Calculated properties

1. Ta3Nb2Ge4 (space group P21/c): r2SCAN enthalpy of formation -0.35 eV atom⁻¹
2. Ca6ZrO8 (space group Fm-3m): r2SCAN0 average volume per atom 14.3 Å3/atom
3. CuBe2GaS4 (space group I-42m): r2SCAN lowest energy change on exchanging the positions of two dissimilar atoms 0.23 eV
4. YIn2Te4 (space group R-3m): r2SCAN+rVV10 crystallographic density Dx 5.49 g cm⁻³, E_compound − E_competing phases 92 meV per atom, crystal binding energy relative to isolated atoms 3.59 eV atom⁻¹, DOS at the Fermi level 0.48 per eV per atom
5. La2Rh4In3 (space group Cmce): r2SCAN calculated band-gap energy 0.00 eV
6. Cu2MnSe4 (space group Imma): r2SCAN bulk modulus K 67 GPa
7. ZrTi2O (001) surface (space group Cmmm): r2SCAN+rVV10 WF 3.79 eV
8. GdMoO4F (space group P21/c): r2SCAN average volume per atom 14.5 Å3/atom
9. Y3Cu2Ga (space group P-3m1): r2SCAN+rVV10 shear modulus G 37 GPa, Young's modulus 95 GPa
10. PdIn16Nb15O48 (space group P1): r2SCAN+rVV10 shear modulus G 19 GPa, Young's modulus 50 GPa
11. Fe2Cu2Ga (space group R-3m): r2SCAN crystallographic density Dx 8.38 g cm⁻³, E_compound − E_competing phases 104 meV per atom, crystal binding energy relative to isolated atoms 3.99 eV atom⁻¹, DOS at the Fermi level 0.30 per eV per atom
12. ScPtSi (space group Pnma): PBEsol enthalpy of formation -1.25 eV atom⁻¹
13. Fe8Al (02-21) surface (space group R-3): r2SCAN WF 3.99 eV
14. dolomite-type MgSn(BO3)2: DD-RSH-CAM with spin-orbit coupling calculated band-gap energy 7.85 eV
15. Cd3ZnTe4 (space group I-42m): HSE06+D3 calculated band-gap energy 1.83 eV
16. Ba2CuGa (0001) surface (space group R3m): r2SCAN+rVV10 surface energy σ 0.25 J/m2
17. Cs2PtAs2 (space group Cmcm): HSE06 calculated band-gap energy 1.53 eV
18. Cd2Sn2SbAs3 (space group C2): r2SCAN+rVV10 enthalpy of formation -0.14 eV atom⁻¹
19. GaGeO3 (space group P-31m), Co-for-Ge substitution: the study of a defect (r2SCAN, along one configuration coordinate) FWHM of the defect emission band at 300 K 0.62 eV, Huang-Rhys factor of the defect 10.4
20. PrAuGa3 (space group I4mm): r2SCAN+rVV10 (remark: 4f moments left out) net magnetization 0.00 μB/atom
21. ZrB12 (space group Fm-3m): r2SCAN shear modulus G 218 GPa, Young's modulus 502 GPa
22. VFe2Be (space group Fm-3m): r2SCAN shear modulus G 117 GPa, Young's modulus 298 GPa
23. Ta3Sn (space group Pm-3n), no spin: r2SCAN shear modulus G 37.6 GPa, Young's modulus 106 GPa
24. ScSbS3 (space group Pnma): r2SCAN+D4 shear modulus G 23 GPa, Young's modulus 58 GPa
25. Ho2CuGe4O12 (space group P-1): HSE06 (remark: 4f levels left out) calculated band-gap energy 4.31 eV
26. chalcopyrite NaPN2 (space group I-42d): the study of doping limits (r2SCAN+rVV10, against HSE06's band edges) p-type pinning energy relative to the VBM 0.71 eV, n-type doping limit (E_CBM − EF) 1.84 eV, larger of the n-type and p-type doping limits 1.84 eV
27. Zr3AlN (010) surface (space group Cmcm): r2SCAN WF 3.81 eV
28. Hg8Cd3WTe12 (100) surface (space group P1): r2SCAN+rVV10 surface energy σ 0.27 J/m2
29. cristobalite-type BAsO4 (space group I-4): r2SCAN enthalpy of formation -1.82 eV atom⁻¹
30. ZnIn2GeN4 (space group Pc): G0W0 from r2SCAN calculated G₀W₀ quasiparticle band gap 1.62 eV
31. Ra3GeO5 (space group I4/mcm), (213) surface: r2SCAN (remark: may be polar) surface energy σ 0.95 J/m2
32. SrCeIr4Ge4 (space group P4/mmm), (001) surface: r2SCAN surface energy σ 1.02 J/m2